Simulation summary

Formula, Space group, System, Method, Calculated minimum vertical band gap [eV]
ordered CdS₀.₅Se₀.₅, "R3m, rhombohedral", "+1.5% equibiaxial strain in (0001), other strain components zero", PBEsol, 0.566
Li₂NbBiO₆, "R3̄, rhombohedral", "+4.5% equibiaxial strain in (0001), other strain components zero", PBE, 1.118